| compound | case | functional | remark | result |
|---|---|---|---|---|
| an As dangling bond (backed by one As, one Ga and one In) with added OH near the interface of Al2O3 on As-terminated In0.5Ga0.5As(001) | 1.3 Å into the In0.5Ga0.5As from interface 2, the lower As-terminated (001) face of In0.5Ga0.5As against Al2O3 | HSE06 | one site in one model; the passivant doesn't stay bonded at the defect; the defect moves or rebonds away from this site; its depth differs with its charge; this method missed its lab check | isotropic part of the 75As hyperfine tensor at the atom with the largest spin, charge state -1 907.1 MHz |
| As_Ga near the HfO2/GaAs(110) interface | interface 2 (HfO2 at the lower (110) face of GaAs), 1.1 Å into GaAs, bonded to 3 As + 1 O | HSE06 | one site in one model; the defect moves or rebonds away from this site; this method missed its lab check | isotropic part of the 75As hyperfine tensor at the atom with the largest spin, charge state -3 120.5 MHz |
| Ga vacancy point defect near the junction of InP(001) and In0.5Ga0.5As lattice-coherent with it in the plane | interface 1, 5.2 Å into In0.5Ga0.5As, 4×As coordination | HSE06 | one site in one model; this method missed its lab check | isotropic part of the 75As hyperfine tensor at the atom with the largest spin, charge state -2 302.9 MHz |